Simulation summary

intermetallic La4RuGa (space group No. 15) by DFT-r2SCAN => nearest neighbours (La–Ru) 2.78 Å, nearest neighbours (La–Ga) 3.17 Å
La4Te2SeS (space group No. 10) by DFT-HSE06 => computed band gap with spin-orbit coupling 0.00 eV